{"compound": "cubic ScTi7Fe8", "space_group": "Pm-3m", "method": "r²SCAN", "shear modulus [GPa]": 109, "Young's modulus [GPa]": 276}
{"compound": "CeNi2", "space_group": "Fd-3m", "method": "r²SCAN", "magnetic moment [μB per atom]": 0.0}
{"compound": "triclinic Cs5GeO3(NH)(NH2)", "space_group": "P1", "method": "HSE06", "calculated band gap [eV]": 3.3}
{"compound": "cubic Zn2RhIr3S8", "space_group": "P-43m", "system": "(100) surface", "method": "r²SCAN", "surface energy [J/m²]": 1.1}
{"compound": "CuZnO2", "space_group": "Pna21", "method": "r2SCAN+U", "volume [Å³ per atom]": 11}
{"compound": "TiBe", "space_group": "Pm-3m", "system": "(310) surface", "method": "r²SCAN", "surface energy [J/m²]": 2.8}
{"compound": "cubic RaRhCuH6", "space_group": "P2_13", "method": "r²SCAN", "density [g/cm³]": 6.18, "energy above competing phases [meV/atom]": 35, "cohesive energy [eV/atom]": 3.08}
{"compound": "tetragonal Sc2Ir5SiB2", "space_group": "P4/mbm", "method": "r²SCAN", "density [g/cm³]": 13.94, "energy above competing phases [meV/atom]": -24, "cohesive energy [eV/atom]": 7.00, "states at Fermi level [per eV per atom]": 0.24}
{"compound": "SrLaFeMoO6", "space_group": "P21/m", "system": "transition: Néel", "method": "r2SCAN+U fit to orders", "mean-field Néel temperature by the fit to orders [K]": 510, "Curie-Weiss temperature by the fit to orders [K]": -469, "magnon bandwidth by the fit to orders [meV]": 139, "magnon speed by the fit to orders [km/s]": 27.5}
{"compound": "hexagonal strontium oxide", "space_group": "P6_3/mmc", "method": "r²SCAN", "calculated band gap [eV]": 3.5, "observed": "SrO (NaCl type, Fm-3m): band gap = 6.0 eV (approximate)"}
{"compound": "W4Tc", "space_group": "I4/m", "method": "r2SCAN, Reuss's bound at 300 K", "Reuss bulk modulus at 300 K by r2SCAN [GPa]": 312.8}
{"compound": "orthorhombic MnScMoO4", "space_group": "Imma", "method": "r2SCAN+U", "shear modulus [GPa]": 52, "Young's modulus [GPa]": 142}